Simulation summary

copper dialuminide (space group No. 140), decohesion between adjacent (101) planes, C16 structure, cut between atomic planes 1.20 Å apart, with Al outermost on both sides
functional: r2SCAN
number of broken bonds per unit area: 52.2 per nm²
longitudinal elastic constant normal to the plane: 177 GPa

dititanium nitride (space group No. 136), decohesion between adjacent (100) planes, anti-rutile-type structure, cut between atomic planes 0.46 Å apart, with Ti outermost on both sides
functional: r2SCAN
number of broken bonds per unit area: 13.4 per nm²
longitudinal elastic constant normal to the plane: 304 GPa

trinickel silicide (space group No. 221), decohesion between adjacent (111) planes, L12 structure, cut between atomic planes 2.00 Å apart, with Ni and Si outermost on both sides
functional: r2SCAN
number of broken bonds per unit area: 57.8 per nm²
longitudinal elastic constant normal to the plane: 446 GPa